Computed values

monoclinic TcLi3O5 [Cc, No. 9] (ion: Li, by: vacancy) was studied in the learned potential PET-MAD (on structures that it relaxed and DFT didn't), where its E_m for Li vacancy migration (ML potential) equals 0.57 eV and its ML-potential V_Li diffusion barrier E_mig for transport in all three directions equals 0.64 eV.

Within the learned potential PET-MAD (on structures that it relaxed and DFT didn't), Ruddlesden–Popper TiLaLiO4 (ion: Li, by: vacancy) is found to have an E_m for Li vacancy migration (ML potential) of 0.43 eV.

triclinic Fe2CuLiS4 [P-1, No. 2] (ion: Li, by: vacancy) was studied in the learned potential PET-OMat (on structures that it relaxed and DFT didn't), where its E_m for Li vacancy migration (ML potential) equals 0.42 eV.

Li6TeO6 [R-3] (ion: Li, by: vacancy) was studied in the learned potential PET-MAD (on structures that it relaxed and DFT didn't), where its E_m for Li vacancy migration (ML potential) equals 0.48 eV and its ML-potential V_Li diffusion barrier E_mig for transport in all three directions equals 0.56 eV.